Simulation summary

hybrid DFT (HSE06) run on Be(BF4)2 (space group P-4) finished: theoretical band gap = 10.90 eV
DFT (r2SCAN) run on Sr3CaFe4O12 (space group P4/mmm) finished: theoretical band gap = 0.00 eV